First-principles data

- the aqueous cleavage of the Nb-O bond of NbO(OH)2-ONbO(OH)2 (a cluster model of Nb2O5) by HF with H3O⁺, 3 further explicit waters, etchant at 1 mol/L, its parts already together, a path on which the metal first binds the new group: ωB97M-V/C-PCM//B3LYP-D4 (remark: this method missed its lab check; the metal has fewer neighbors than in many solids, so may react far more easily than its film; the metal may hold too few waters; ωB97M-V's barriers on metals are below measured ones; forms with a further bridge, which can be much lower, were left out) ΔG‡(25 °C, largest rise from reactants or any earlier minimum) 41.1 kJ/mol, log10 of the Eyring rate constant per bond (s⁻¹) at 25 °C and 1 M preassociated etchant 5.6
- Sn-O bond-breaking step in wet etching of a tin-oxo resist by aqueous HCl (cluster model Sn(CH3)(OH)2-OSn(OH)2CH3), pathway with the new ligand coordinating to the metal first, 3 additional explicit waters, preformed etchant complex at 1 mol/L: ωB97M-V/SMD//B3LYP-D4 (remark: this method missed its lab check; the vibrations don't confirm a saddle; the metal has fewer neighbors than in many solids, so may react far more easily than its film; the metal may hold too few waters; ωB97M-V's barriers on metals are below measured ones; forms with a further bridge, which can be much lower, were left out) ΔG‡(25 °C, largest rise from reactants or any earlier minimum) 17.9 kJ/mol, log10 of the Eyring rate constant per bond (s⁻¹) at 25 °C and 1 M preassociated etchant 9.7
- aqueous cleavage of the Si-As bond of SiH2(OH)-AsH2 (a cluster model of arsenic-doped silicon) by water (helped by H3PO4), 3 additional explicit water molecules, 1 M etchant, direct pathway without adduct formation: ωB97M-V/C-PCM//B3LYP-D4 (remark: this method missed its lab check) ΔG‡(25 °C, largest rise from reactants or any earlier minimum) 96.9 kJ/mol, common logarithm of the transition-state theory (TST) rate per bond per second in 1 molar etchant at 25 °C -4.2
- Si(GeH3)2(OH)-GeH3 + H2SO5 reaction in water (Si–Ge bond oxidation, cluster model of SiGe), stepwise oxidation mechanism, with 3 additional explicit waters, etchant as a preformed complex at 1 M: ωB97M-V/SMD//B3LYP-D4 (remark: this method missed its lab check; ωB97M-V's barriers for Ge and SiGe are far above those from measured etch rates) ΔG‡(25 °C, largest rise from reactants or any earlier minimum) 82.6 kJ/mol, log10 of the Eyring rate constant per bond (s⁻¹) at 25 °C and 1 M preassociated etchant -1.7
- the aqueous cleavage of the Si-O bond of SiF3-OAl(OH)2(H2O) (a cluster model of a silicate of Al) by H3PO4, 3 further explicit waters, etchant at 1 mol/L, associative path: LC-ωPBE-D3(BJ)/SMD//B3LYP-D4 (remark: this method missed its lab check; the metal has fewer neighbors than in many solids, so may react far more easily than its film; the metal may hold too few waters; forms with a further bridge, which can be much lower, were left out) ΔG‡(25 °C, largest rise from reactants or any earlier minimum) 43.7 kJ/mol, common logarithm of the transition-state theory (TST) rate per bond per second in 1 molar etchant at 25 °C 5.1
- hydrolysis of the B-O bond of [BF3-OSiH3]⁻, a cluster model of borosilicate glass, in water, 3 further explicit waters, in pure water, an alternative to the lowest path found, dissociative path: LC-ωPBE-D3(BJ)/SMD//B3LYP-D4 (remark: this method missed its lab check; rough, as a constrained structure stands in for a saddle) ΔG‡(25 °C, largest rise from reactants or any earlier minimum) 174.1 kJ/mol
- the aqueous cleavage of the Si-Ge bond of SiH2(GeH3)-GeH3 (a cluster model of SiGe) by water, 1 further explicit water, in pure water, direct path with no adduct: LC-ωPBE-D3(BJ)/SMD//B3LYP-D4 (remark: this method missed its lab check; ωB97M-V's barriers for Ge and SiGe are far above those from measured etch rates) ΔG‡(25 °C, largest rise from reactants or any earlier minimum) 158.5 kJ/mol, log10 of the per-bond transition state theory rate in s⁻¹ at 25 °C in pure H2O -15.0
- Si-O bond cleavage in Si(OH)3-OH by HF2⁻ in aqueous solution, 1 M etchant, 6 more waters treated explicitly, associative channel, distinct from the lowest-lying path found: PBE0-D3(BJ)/SMD//B3LYP-D4 (remark: this method missed its lab check) ΔG‡(25 °C, largest rise from reactants or any earlier minimum) 60.1 kJ/mol
- rupture of the Si–H bond in SiH2(OH)-H on reaction with F⁻ in aqueous medium, 1 M etchant, 3 more waters treated explicitly, associative channel, distinct from the lowest-lying path found: r2SCAN-D4/SMD//B3LYP-D4 (remark: this method missed its lab check) ΔG‡(25 °C, largest rise from reactants or any earlier minimum) 63.2 kJ/mol
- Si–N bond cleavage in the silicon nitride cluster model Si(NHSiH3)(NH2)2-NHSiH3 by HF with HCl in aqueous solution, explicit solvation by 3 extra waters, 1 molar etchant in preassociated form, associative channel, distinct from the lowest channel identified: r2SCAN-D4/SMD//B3LYP-D4 (remark: this method missed its lab check; ωB97M-V's Si-N barriers are far below those from measured etch rates) ΔG‡(25 °C, largest rise from reactants or any earlier minimum) 33.0 kJ/mol
- aqueous hydrolysis of the silicon model compound Si(SiH3)F2-SiH3 at the Si-Si bond, alternative associative route rather than the lowest found, in neat water with 6 additional explicit waters: ωB97M-V/SMD//B3LYP-D4 (remark: this method missed its lab check) ΔG‡(25 °C, largest rise from reactants or any earlier minimum) 72.1 kJ/mol
- NH4⁺-assisted cleavage by F⁻ of the Ge–Si bond in a Ge(OH)3-SiH3 cluster representing SiGe in water, explicit solvation by 3 extra waters, 1 molar etchant in preassociated form, associative channel, distinct from the lowest channel identified: ωB97M-V/SMD//B3LYP-D4 (remark: this method missed its lab check; ωB97M-V's barriers for Ge and SiGe are far above those from measured etch rates) ΔG‡(25 °C, largest rise from reactants or any earlier minimum) 151.6 kJ/mol
- OH⁻-mediated Ge–Si bond scission in the SiGe model cluster Ge(SiH3)(OH)F-SiH3 in water, 3 added explicit waters, c(etchant) = 1 mol/L, along the associative path: r2SCAN-D4/SMD//B3LYP-D4 (remark: this method missed its lab check; ωB97M-V's barriers for Ge and SiGe are far above those from measured etch rates) ΔG‡(25 °C, largest rise from reactants or any earlier minimum) 85.6 kJ/mol, common logarithm of the transition-state theory (TST) rate per bond per second in 1 molar etchant at 25 °C -2.2
- Si-N bond-breaking step in wet etching of SiBN (modeled by the SiF3-NHBH2 cluster) by liquid water, +3 explicit H2O, pure H2O, associative: PBE0-D3(BJ)/SMD//B3LYP-D4 (remark: this method missed its lab check; ωB97M-V's Si-N barriers are far below those from measured etch rates) ΔG‡(25 °C, largest rise from reactants or any earlier minimum) 47.6 kJ/mol, log10 of the per-bond transition state theory rate in s⁻¹ at 25 °C in pure H2O 4.5
- aqueous-phase Si–H scission by OH⁻ in the SiH(SiH3)F-H cluster model of Si, 3 added explicit waters, c(etchant) = 1 mol/L, along the associative path: DLPNO-CCSD(T)/CBS//B3LYP-D4 plus ωB97M-V/SMD solvation (remark: this method missed its lab check; another path, with a much lower barrier, may be taken instead; rough, as its top isn't a saddle) ΔG‡(25 °C, largest rise from reactants or any earlier minimum) 43.9 kJ/mol, common logarithm of the transition-state theory (TST) rate per bond per second in 1 molar etchant at 25 °C 5.1
- aqueous cleavage of the Si-O bond of Si(OH)3-OGe(OH)3 (a cluster model of SiGe's oxide) by HF with HCl, 1 M pre-complexed etchant, +3 explicit H2O, associative route: r2SCAN-D4/SMD//B3LYP-D4 (remark: this method missed its lab check) ΔG‡(25 °C, largest rise from reactants or any earlier minimum) 48.5 kJ/mol, log10 of the Eyring rate constant per bond (s⁻¹) at 25 °C and 1 M preassociated etchant 4.3